Task: estimate the r2SCAN+U result for Mn$_{2}$Fe$_{3}$V(PO$_{4}$)$_{6}$ (space group No. 146).
Answer: site moments (V) 0.03 μB

Task: estimate the r2SCAN+U+rVV10 result for NiVBr$_{6}$ (space group No. 162).
Answer: site moments (Ni) 1.60 μB and site moments (V) 1.19 μB

Task: estimate the r2SCAN+U result for CdNpTiO$_{6}$ (space group No. 163).
Answer: site moments (Np) 1.05 μB and site moments (O) -0.05 μB

Task: estimate the r2SCAN result for Ti$_{2}$V$_{2}$W$_{3}$ (space group No. 166).
Answer: site moments (Ti) 0.46 μB and site moments (V) 1.08 μB

Q: What does r2SCAN give for MgHf2Ni9 (space group P4/mmm)?
A: The site moments (Hf) is -0.04 μB.

Task: estimate the r2SCAN result for Sc$_{6}$PuO$_{12}$ (space group No. 148).
Answer: site moments (Pu) 2.01 μB

Q: What does r2SCAN give for Ca$_{2}$RhZrO$_{6}$ (space group No. 14)?
A: The site moments (Rh) is 0.52 μB.

Task: estimate the r2SCAN result for VFeRh$_{4}$Zn$_{2}$ (space group No. 123).
Answer: site moments (V) 0.16 μB, site moments (Fe) 3.46 μB and site moments (Rh) 0.40 μB

Task: estimate the r2SCAN result for Sr2ZnGeN (space group P21/m).
Answer: site moments (Ge) 0.06 μB

Task: estimate the r2SCAN+U result for FrNpF$_{6}$ (space group No. 2).
Answer: site moments (Np) 1.78 μB

Task: estimate the r2SCAN+U result for CuMg$_{31}$O$_{32}$ (space group No. 123).
Answer: site moments (Cu) 0.72 μB

Q: What does r2SCAN+rVV10 give for Rb$_{4}$CrS$_{4}$ (space group No. 137)?
A: The site moments (Cr) is 1.82 μB.

Task: estimate the r2SCAN+U result for AgNi$_{2}$AuO$_{4}$ (space group No. 187).
Answer: site moments (Ag) -0.09 μB, site moments (Ni) 1.33 μB and site moments (Au) -0.14 μB

Q: What does r2SCAN give for CoHf$_{2}$N$_{2}$ (space group No. 139)?
A: The site moments (Co) is 1.02 μB and the site moments (N) is -0.04 μB.

Q: What does r2SCAN give for Cs$_{2}$RbCmF$_{6}$ (space group No. 225)?
A: The site moments (Cm) is 6.34 μB.

Q: What does r2SCAN+rVV10 give for CeHICl (space group No. 186)?
A: The site moments (Ce) is 0.94 μB.

Task: estimate the r2SCAN+rVV10 result for FrCuAm$_{2}$S$_{4}$ (space group No. 63).
Answer: site moments (Cu) -0.17 μB and site moments (Am) 5.95 μB

Q: What does r2SCAN give for LaFe3Al9 (space group C2/m)?
A: The site moments (La) is -0.06 μB.

Task: estimate the r2SCAN result for CaLaAu (space group No. 189).
Answer: site moments (La) 0.05 μB

Task: estimate the r2SCAN result for NaEuPd$_{4}$ (space group No. 216).
Answer: site moments (Eu) 6.73 μB and site moments (Pd) -0.05 μB

Task: estimate the r2SCAN result for CaPb$_{2}$RuO$_{6}$ (space group No. 148).
Answer: site moments (Ru) 1.20 μB and site moments (O) 0.05 μB

Q: What does r2SCAN+U give for Cs2Mg3MoF12 (space group C2/m)?
A: The site moments (Mo) is 1.10 μB.

Task: estimate the r2SCAN result for EuIrP (space group No. 198).
Answer: site moments (Eu) 6.72 μB and site moments (Ir) -0.05 μB

Task: estimate the r2SCAN result for Eu$_{4}$N$_{2}$HBr (space group No. 166).
Answer: site moments (N) -0.22 μB

Task: estimate the r2SCAN result for Cs2CoPu3O12 (space group R-3m).
Answer: site moments (Co) 2.40 μB and site moments (Pu) 1.50 μB

Task: estimate the r2SCAN+U result for NpV$_{2}$O$_{6}$ (space group No. 12).
Answer: site moments (Np) 2.62 μB and site moments (V) 0.84 μB

Task: estimate the r2SCAN result for Ce$_{3}$Mn$_{2}$P$_{2}$N$_{3}$ (space group No. 139).
Answer: site moments (Mn) 1.90 μB and site moments (P) -0.04 μB

Task: estimate the r2SCAN result for Ca$_{8}$In$_{2}$Bi (space group No. 12).
Answer: site moments (In) -0.03 μB

Task: estimate the r2SCAN+rVV10 result for C$_{12}$H$_{12}$NaO$_{12}$Yb (space group No. 20).
Answer: site moments (Yb) 0.95 μB

Q: What does r2SCAN give for Ti$_{2}$CrIr$_{2}$AuAl$_{2}$ (space group No. 115)?
A: The site moments (Ti) is -0.28 μB, the site moments (Cr) is 1.61 μB and the site moments (Au) is -0.03 μB.

Task: estimate the r2SCAN result for Ce$_{2}$UN$_{4}$ (space group No. 55).
Answer: site moments (Ce) 0.70 μB and site moments (U) 0.36 μB

Task: estimate the r2SCAN result for MnCoPtAl (space group No. 216).
Answer: site moments (Mn) 3.58 μB, site moments (Co) 1.48 μB, site moments (Pt) 0.25 μB and site moments (Al) -0.08 μB